DFT results

Q: What does VASP (PBEsol with hybrid band edges) give for 900 °C-grown Ge with 10^19.5/cm³ Ga doping (remark: in holes, at the solubility limit)?
A: The log10 of the doping limit per cm³ is 20.67.